Calculations on Ba8NBi4F (C2/m) with HSE06@PBE (remark: doubtful: the step to a band edge, which was taken from another method's bands, may not hold here) yield a computed lowest direct bandgap of 1.039 eV.
With PBE, we obtain for ordered In0.5Ga0.25Al0.25As (Pm) (remark: doubtful: the gap is so narrow that the bands may be crossed or inverted) a computed lowest direct bandgap of 0.040 eV.
Calculations on MgSO4 (Cmcm) (+1.8% shear strain between [010] and [100]) with HSE06@PBE yield a computed lowest direct bandgap of 7.524 eV.
Calculations on SrAl2ZrO6 (Imm2) (+1.6% biaxial strain in the (001) plane) with RPBE yield a computed lowest direct bandgap of 3.514 eV.
Calculations on cubic BaCl2 (+1.5% uniaxial strain along [001], other dimensions held) with GW (G₀W₀@PBE) yield a computed lowest direct bandgap of 7.901 eV.
Calculations on ordered In0.25Al0.75P0.25As0.75 (Pm) (-0.8% uniaxial strain along [001]) with LDA yield a computed lowest direct bandgap of 1.171 eV.
Calculations on ordered ZnS0.5Se0.25Te0.25 (P3m1) with HSE06@PBE yield a computed lowest direct bandgap of 1.272 eV.
Calculations on ordered MoSe0.25Te1.75 (Pm) (+3% biaxial strain in the (001) plane) with HSE06@PBE yield a computed lowest direct bandgap of 1.154 eV.
Calculations on BC2N (P2221) (+2% uniaxial strain along [001], other dimensions held) with HSE06@PBE yield a computed lowest direct bandgap of 3.519 eV.
With HSEsol, we obtain for AlBN2 (P-6m2) a computed lowest direct bandgap of 3.796 eV.
With GW (G₀W₀@PBE), we obtain for PbAs2O6 (P-31m) a computed lowest direct bandgap of 4.622 eV.
With r2SCAN, we obtain for alpha-CsSnI3 (Pm-3m) (-2% uniaxial strain along [001]) a computed lowest direct bandgap of 0.373 eV.